First-principles data

According to SevenNet-l3i5 (machine-learned potential), orthorhombic Mo2Co3Si4 in Imm2 (remark: without LO-TO splitting) has a highest Γ-point phonon frequency of 379 cm^-1.

According to PET-OMAD-S (machine-learned potential), SrRuSi3 in I4mm (remark: without LO-TO splitting) has a highest Γ-point phonon frequency of 351 cm^-1.